Simulation summary

Calculations on Ti3ZrGe2 (Fmm2) with PBEsol yield a density of states N(E) averaged over approximately E_F ± 0.2 eV of 0.601 states/eV per atom. With PET-OMat-S (machine-learned potential), we obtain for Al2GaBN4 (Imm2) an average volume per atom of 10.4 Å³/atom. With PBEsol, we obtain for Co9Cr2Ti (P4/mmm) an average volume per atom of 10.4 Å³/atom. With GW (G₀W₀@HSE06), we obtain for LiAs3O8 (C2/m) a calculated band gap E_g of 4.62 eV.